r²SCAN gives RhPtPd4 [C2/m] a lattice constant a of 10.32 Å, a lattice constant b of 8.160 Å, a cell parameter along the c axis of 4.756 Å, a ρ of 13.49 g/cm^3, a mean distance to the closest neighbouring atom of 2.692 Å and a cell angle beta (conventional cell) of 117.2 °.